MoIr2Co (space group Ama2)
functional: r2SCAN meta-GGA
electronic density of states near the Fermi level (within about 0.2 eV): 0.535 states/eV per atom
near-EF spin polarization: 3.01 %
largest atomic spin magnetic moment: 1.570 Bohr magnetons

CoPSe (space group P21/c), -1.2% biaxial strain in the (100) plane
functional: r2SCAN meta-GGA
atomic volume: 14.6 Å^3/atom

NiRhF6 (space group P-3)
functional: r2SCAN meta-GGA
magnetic moment: 0.21 μB per atom

Ba5Cd (space group C2/m)
functional: HSE06 hybrid DFT
electronic density of states near the Fermi level (within about 0.2 eV): 1.126 states/eV per atom
isotropic shear modulus μ (Hill approximation): 7.01 GPa
VRH Young's modulus: 16.94 GPa
νH: 0.207
longitudinal sound speed in the polycrystalline material: 2.220 km s⁻¹
transverse acoustic velocity vT in polycrystalline form: 1.349 km s⁻¹